{"formula": "Ge3Bi10Se2Te21", "sg": "P3", "case": "close pair", "xc": "HSE06", "remark": "doubtful: it includes the strain energy of another functional's geometry", "defect pairing energy (negative when pairing is favourable) [eV]": -0.346}
{"formula": "ZrMo3S7Cl", "sg": "#1", "case": "middle pair", "xc": "optB88-vdW", "remark": "doubtful: it includes the strain energy of another functional's geometry", "defect pairing energy (negative when pairing is favourable) [eV]": 0.445}
{"formula": "MoW5S3Te9", "sg": "#143", "case": "close pair", "xc": "HSE06", "remark": "doubtful: it includes the strain energy of another functional's geometry", "defect pairing energy (negative when pairing is favourable) [eV]": 0.012}
{"formula": "Ag9Ga2Sn16", "sg": "#8", "case": "far pair", "xc": "HSE06", "remark": "doubtful: it includes the strain energy of another functional's geometry", "defect pairing energy (negative when pairing is favourable) [eV]": -0.096}
{"formula": "Nb9Te16Se2", "sg": "#1", "case": "close pair", "xc": "vdW-DF2", "remark": "doubtful: it includes the strain energy of another functional's geometry", "defect pairing energy (negative when pairing is favourable) [eV]": -0.037}
{"formula": "Mo6S7Br", "sg": "P1", "case": "close pair", "xc": "PBEsol", "defect pairing energy (negative when pairing is favourable) [eV]": 0.727}
{"formula": "ScTi7Ni4", "sg": "#8", "case": "close pair", "xc": "HISS", "remark": "doubtful: it includes the strain energy of another functional's geometry", "defect pairing energy (negative when pairing is favourable) [eV]": -0.229}
{"formula": "ReSi5N8", "sg": "#1", "case": "middle pair", "xc": "WC", "remark": "doubtful: it includes the strain energy of another functional's geometry", "defect pairing energy (negative when pairing is favourable) [eV]": -1.102}